| Formula | Space group | Theory | Volume [Å³ per atom] |
|---|---|---|---|
| TiHf2N2 | R3m | PET-MAD-S 1.6 (machine-learned potential) | 13 |
| Pb3NbTi2Mg6 | C2/m | DFT (LDA) | 20 |
| Cu2PtPd5 | I4/mmm | hybrid DFT (HSE06) | 14 |
| Ga4NAs3 | Pmm2 | PET-OMat-S (machine-learned potential) | 20 |
| Sr2SSe | R-3m | optB88-vdW | 29 |
| Cu4PtLa | P-6m2 | TM | 16 |
| GaZr3 | P63/mmc | DFT-PBEsol | 20 |
| Sr2GeO4 | I4/mmm | DFT (r2SCAN) | 13 |
| CdBeGeS2O2 | C2 | MS0 | 16 |
| Cu2Sc2Ba3O5S2 | I4/mmm | DFT (LDA) | 16 |
| CuYMgAsP | Cm | MS-PBEl | 20 |
| HfAlC2 | P4/mmm | DFT-PBEsol | 11 |